{"formula": "ZnCdAs₄", "sg": "P2₁/c, no. 14", "xc": "HSE", "calculated energy band gap [eV]": 0.95}
{"formula": "Al₁₁Co₁₂P", "sg": "C2/m, no. 12", "xc": "r²SCAN", "V/N [Å³ per atom]": 11.3}
{"formula": "Al3RuO6", "sg": "R-3c", "case": "(10-11) surface", "xc": "r²SCAN", "ionization potential (IP) [eV]": 4.93}
{"formula": "RhCuGa2", "sg": "P4222", "case": "(101) surface", "xc": "r²SCAN+rVV10", "surface energy [J m-2]": 1.51}
{"formula": "Ti₅Ni₃GeO₁₅", "sg": "P2₁, no. 4", "xc": "r²SCAN+U", "V/N [Å³ per atom]": 11.2}
{"formula": "In₄HfRuB₆O₁₈", "sg": "P1̄, no. 2", "xc": "HSE", "calculated energy band gap [eV]": 2.23}
{"formula": "MgInO₅P", "sg": "Pnma, no. 62", "xc": "an optimally tuned hybrid (PBE-based, with a spin-orbit correction)", "calculated optimally tuned hybrid-functional separation between the lowest direct gap and the fundamental gap [eV]": 0.11}
{"formula": "In₃AsP₂", "sg": "Cc, no. 9", "xc": "r²SCAN+rVV10", "bulk modulus K [GPa]": 67}
{"formula": "V₃Ni₄Mg₇O₁₆", "sg": "P2/m, no. 10", "xc": "HSE", "formation energy from the elements [eV/atom]": -2.41}
{"formula": "CoCs₂Te₃O₁₂", "sg": "R3̄m, no. 166", "xc": "r²SCAN+U", "formation energy from the elements [eV/atom]": -1.33}
{"formula": "BeBaHF₃", "sg": "Pnma, no. 62", "case": "(111) surface", "xc": "r²SCAN", "surface energy [J m-2]": 0.52}
{"formula": "TiCu₃LiS₄", "sg": "P4̄3m, no. 215", "xc": "HSE", "formation energy from the elements [eV/atom]": -0.98}
{"formula": "NiAlCrO4", "sg": "Imma", "xc": "r²SCAN+U", "density ρ [g cm⁻³]": 4.86}
{"formula": "YAl3S6", "sg": "P-31c", "xc": "r²SCAN", "G-modulus [GPa]": 7, "Young's modulus of elasticity [GPa]": 19}
{"formula": "Ca₃Li₄Ge₂N₆", "sg": "C2/m, no. 12", "case": "(001) surface", "xc": "r²SCAN+rVV10", "surface energy [J m-2]": 1.12}
{"formula": "(C₁₆H₁₇ONSe)(C₁₆H₁₇O₂N)", "sg": "P1, no. 1", "case": "(1̄11) surface", "xc": "r²SCAN+D4", "surface energy [J m-2]": 0.12}
{"formula": "PbCu₂Ni₄V", "sg": "I4̄m2, no. 119", "xc": "r²SCAN", "density ρ [g cm⁻³]": 9.44, "cohesive energy (E_coh) [eV/atom]": 4.29, "N(EF) [per eV per atom]": 0.599}
{"formula": "monoclinic GaTe", "sg": "C2/m, no. 12", "xc": "r²SCAN+D4", "interlayer sliding barrier [meV/Å²]": 1.31}
{"formula": "InAgRe₂Ta₂Ti₂", "sg": "Pmma, no. 51", "xc": "r²SCAN", "formation energy from the elements [eV/atom]": -0.29}
{"formula": "SrO₂", "sg": "Pa3̄, no. 205", "xc": "r²SCAN", "net magnetic moment μ [μB/atom]": 0.00}
{"formula": "OsSi₂P₄", "sg": "Cm, no. 8", "xc": "r²SCAN", "V/N [Å³ per atom]": 16.4}
{"formula": "Mg₂CuLiRb₂Te₄", "sg": "C222, no. 21", "xc": "HSE", "calculated energy band gap [eV]": 3.02}
{"formula": "RbNaCaLu4O8", "sg": "P21/m", "xc": "r²SCAN", "bulk modulus K [GPa]": 75}
{"formula": "CdI2-type SiS2", "sg": "P-3m1", "xc": "r²SCAN+D4", "net magnetic moment μ [μB/atom]": 0.00}